First-principles data

r2SCAN meta-GGA predicts that Sr₃Rh₃Cu₈ [#71] has an absorption of a small sphere in water (400 to 700 nm) of 19 μm²/μm³ and an absorption of a small sphere in water (700 to 1350 nm) of 6.2 μm²/μm³.

r2SCAN meta-GGA predicts that strontium (Sr) [#166] has an absorption of a small sphere in water (400 to 700 nm) of 65 μm²/μm³ and an absorption of a small sphere in water (700 to 1350 nm) of 9.0 μm²/μm³.

r2SCAN meta-GGA predicts that LaMgZn2Si2 [P-3m1] has an absorption of a small sphere in water (400 to 700 nm) of 11 μm²/μm³ and an absorption of a small sphere in water (700 to 1350 nm) of 5.6 μm²/μm³.

r2SCAN meta-GGA predicts that Cu₃SeS [#186] has an absorption of a small sphere in water (400 to 700 nm) of 7.7 μm²/μm³ and an absorption of a small sphere in water (700 to 1350 nm) of 24 μm²/μm³.

r2SCAN+rVV10 gives La₆RhSe₃S₂ [#12] an absorption of a small sphere in water (400 to 700 nm) of 19 μm²/μm³ and an absorption of a small sphere in water (700 to 1350 nm) of 16 μm²/μm³.

r2SCAN+rVV10 gives Ba₂RuIrGe₂ [#115] an absorption of a small sphere in water (400 to 700 nm) of 16 μm²/μm³ and an absorption of a small sphere in water (700 to 1350 nm) of 6.1 μm²/μm³.

r2SCAN meta-GGA gives CaAg₅Ga₂ [#71] an absorption of a small sphere in water (400 to 700 nm) of 30 μm²/μm³ and an absorption of a small sphere in water (700 to 1350 nm) of 3.5 μm²/μm³.

r2SCAN meta-GGA predicts that IrCuIn₄ [#123] has an absorption of a small sphere in water (400 to 700 nm) of 19 μm²/μm³ and an absorption of a small sphere in water (700 to 1350 nm) of 3.7 μm²/μm³.